Calculated properties

Compound & System & Method & Remark & Result \\
\hline
Ge dangling bond back-bonded to three Si atoms near the SiO₂/relaxed Si₀.₇₅Ge₀.₂₅(001) interface & 0.5 Å into the Si0.75Ge0.25 from interface 2, total charge 0, reaction: Ge• + H2 → Ge-H + H & r2SCAN+rVV10 & one path at one site in one model; the released atom ends up bonded, not free; the reactants have a lower arrangement; the same calculation in HSE06 missed its lab check & initial-state energy on the reaction path, measured from the bare neutral dangling bond and isolated H₂ 0.68 eV \\
a Si dangling bond (backed by three O) near the interface of SiO2 on Si(001) (model 3) & 3.6 Å into the amorphous SiO2 from interface 2, total charge 0, reaction: Si• + H2 → Si-H + H & RPBE & one path at one site in one model; the same calculation in HSE06 missed its lab check & initial-state energy on the reaction path, measured from the bare neutral dangling bond and isolated H₂ 0.11 eV; apparent reaction barrier measured from the isolated neutral dangling bond and gaseous H₂ 0.65 eV; energy of the final state with respect to the neutral dangling bond plus free H₂ 0.65 eV; asymptotic reaction energy (separated reactants to separated products) 0.52 eV \\
Si dangling bond back-bonded to two Si and one O near the interface of the HfO₂/SiO₂/Si(001) stack & 0.6 Å into the Si from interface 1, the upper (001) face of Si against SiO2, total charge 0, reaction: Si• + H2 → Si-H + H & r²SCAN & one path at one site in one model; the released atom ends up bonded, not free; the same calculation in HSE06 missed its lab check & initial-state energy on the reaction path, measured from the bare neutral dangling bond and isolated H₂ -0.26 eV; apparent reaction barrier measured from the isolated neutral dangling bond and gaseous H₂ 0.92 eV; energy of the final state with respect to the neutral dangling bond plus free H₂ 0.22 eV; asymptotic reaction energy (separated reactants to separated products) 1.12 eV \\
C dangling bond with three Si back bonds near the interface of SiO₂ on 4H-SiC{0001} polar faces & 0.8 Å into the 4H-SiC from interface 2, the C face, (000-1), of 4H-SiC against SiO2, total charge 0, reaction: C• + H2 → C-H + H & r2SCAN+rVV10 & one path at one site in one model; the H2 is bound to the site; the released atom ends up bonded, not free; the start is hardly a minimum; the same calculation in HSE06 missed its lab check & initial-state energy on the reaction path, measured from the bare neutral dangling bond and isolated H₂ 0.99 eV \\
a Si dangling bond (backed by three N) near the interface of Si3N4 on the polar faces of GaN & 5.1 Å into the amorphous Si3N4 from interface 2, the N face, (000-1), of GaN against Si3N4, total charge 0, reaction: Si• + H2 → Si-H + H & RPBE & one path at one site in one model; not checked against measurements & initial-state energy on the reaction path, measured from the bare neutral dangling bond and isolated H₂ 0.70 eV; apparent reaction barrier measured from the isolated neutral dangling bond and gaseous H₂ 1.22 eV; energy of the final state with respect to the neutral dangling bond plus free H₂ 1.18 eV; asymptotic reaction energy (separated reactants to separated products) 0.83 eV \\